an O vacancy near the interface of amorphous ZrO2 on amorphous SiO2, 0.3 Å into the amorphous SiO2 from interface 2, at a site bonded to 1 Si + 2 Zr / r2SCAN meta-GGA (remark: one site in one model; shallow levels aren't counted; includes a wider rearrangement of the stack) / stable charge state q at E_F = E_V (amorphous ZrO2) 2 e / defect charge state with the Fermi level at the conduction band edge of amorphous ZrO2 0.00 e
oxygen interstitial close to the amorphous ZrO2/amorphous Al2O3 interface, charge-dependent bonding (+2: 2 Al + 1 O, -2: 4 Al), 4.9 Å within a-Al2O3 from interface 1 / HSE06 hybrid DFT (remark: one site in one model; shallow levels aren't counted; includes a wider rearrangement of the stack) / stable charge state q at E_F = E_V (amorphous ZrO2) 2 e / defect charge state with the Fermi level at the conduction band edge of amorphous ZrO2 -2 e